First-principles data

formula	symmetry	method	result
Mn3Nb(PO4)4	P1, No. 1	r²SCAN+U	bulk over shear modulus 1.25; longitudinal sound speed 5.05 km/s; transverse sound speed 3.14 km/s; mean sound speed 3.46 km/s; Debye temperature 446 K; minimum lattice thermal conductivity 1.2 W/(m K)
CaAlF5	Immm, No. 71	DFT-r2SCAN	electron density of states mass 0.61 m_e; effective density of conduction states at 300 K 1.2e+19 per cm³; distance to the next conduction band 1.47 eV; hole mass 8.4 m_e; hole density of states mass 15 m_e; effective density of valence states at 300 K 1.4e+21 per cm³
LaY4Rh5	P4/mmm, No. 123	DFT-r2SCAN	electrons per atom (filled shells, La 5d) 2.2; band centre from the Fermi level (filled shells, La 5d) -2.44 eV; electrons per atom (filled shells, La 4f) 0.2; band centre from the Fermi level (filled shells, La 4f) -1.88 eV; electrons per atom (filled shells, Y 4d) 2.0; band centre from the Fermi level (filled shells, Y 4d) -2.49 eV
Mg2RuH4	Cmcm, No. 63	r²SCAN with spin–orbit coupling	valence spin splitting 0.00 meV; valence spin splitting coefficient α 0.00 eV Å; conduction spin splitting 0.00 meV; conduction spin splitting coefficient α 0.00 eV Å
Mg2IrAg	P4/mmm	DFT-r2SCAN	unscreened plasma energy of free electrons 6.24 eV; least unscreened plasma energy over polarisations 3.68 eV; lowest plasmon 13.90 eV; plasmonic quality −ε1/ε2 at 633 nm 0.41; sunlight absorbed by an opaque piece 34 %; daylight through a 10 nm film 31 %
CrMn2Ir	P4/mmm, No. 123	DFT-r2SCAN	energy of formation -0.34 eV per atom
V5MoAl2	P-4m2, No. 115	DFT-r2SCAN	log moment slope with log volume 2.05; hydrostatic bulk modulus 177 GPa
La2RuAg	P2/m	DFT-r2SCAN	reflectance (450 nm) 53 %; reflectance (550 nm) 56 %; reflectance (633 nm) 60 %; reflectance (650 nm) 60 %
La8Ir3PtTe4	R-3m, No. 166	r²SCAN+rVV10	absorption of a small sphere in water (400 to 700 nm) 7.8 μm²/μm³; absorption of a small sphere in water (700 to 1350 nm) 9.6 μm²/μm³
VNiPt4	C2/m, No. 12	DFT-r2SCAN	site moments (V) 0.79 μB; site moments (Ni) 0.79 μB
TaNbSi2P2	P4mm	DFT-r2SCAN	nearest neighbours (Si–Si) 2.42 Å; nearest neighbours (Nb–P) 2.62 Å; nearest neighbours (Ta–P) 2.62 Å
chalcopyrite CdGeP2	I-42d, No. 122	DFT-r2SCAN	mean electron mass 0.11 electron masses
V3PtN	Pm-3m, No. 221	DFT-r2SCAN	bulk modulus 226 GPa
TaRhIr2	P4/mmm	DFT-r2SCAN	interband ε2 (0.5 eV) 7.4; interband ε2 (0.75 eV) 17; interband ε2 (1 eV) 33; interband ε2 (1.25 eV) 38; interband ε2 (1.5 eV) 24; interband ε2 (2 eV) 29
Sr2Eu(AsO4)2	R-3m	DFT-r2SCAN	site moments (Eu) 6.82 μB
CaAsI	P21/m, No. 11	r²SCAN+rVV10	plasma frequency 1.00 eV; rms Fermi velocity 4.05 ×10⁵ m/s; resistivity times mean free path 351 ×10⁻¹⁶ Ω m²; lowest plasma frequency 0.07 eV; highest plasma frequency 1.55 eV; resistivity times mean free path along best axis 167 ×10⁻¹⁶ Ω m²
RbSbB2O6	Cc, No. 9	DFT-r2SCAN	electrons per atom (filled shells, Rb 4p) 6.0; band centre from the valence band top (filled shells, Rb 4p) -8.17 eV; electrons per atom (filled shells, Sb 5s) 0.7; band centre from the valence band top (filled shells, Sb 5s) -8.83 eV; electrons per atom (filled shells, Sb 5p) 1.1; band centre from the valence band top (filled shells, Sb 5p) -5.43 eV
SrCuMnTe3	P21/m, No. 11	r²SCAN+rVV10	states at the Fermi level 0.58 per eV per atom
Zr5Si3	I4/mcm, No. 140	DFT-r2SCAN	mean Bader charge (Zr) 1.09 e; mean Bader charge (Si) -1.82 e
Ti2IrIn	P4/mmm	DFT-r2SCAN	plasma frequency 3.16 eV; rms Fermi velocity 2.80 ×10⁵ m/s; resistivity times mean free path 15.1 ×10⁻¹⁶ Ω m²; lowest plasma frequency 2.25 eV; highest plasma frequency 3.53 eV; resistivity times mean free path along best axis 12.0 ×10⁻¹⁶ Ω m²
Y12Fe6In	Im-3	DFT-r2SCAN	electrons outside the atoms per formula unit 0.78
Ca5LaAg6	Cmmm, No. 65	DFT-r2SCAN	calculated band gap 0.00 eV
LiPbYCl6	P-31c, No. 163	DFT-HSE06	calculated least direct gap 5.14 eV; calculated band gap with spin-orbit coupling 4.14 eV; calculated least direct gap with spin-orbit coupling 4.19 eV
Sc5TiAl3	P63/mcm, No. 193	DFT-r2SCAN	bulk modulus 76 GPa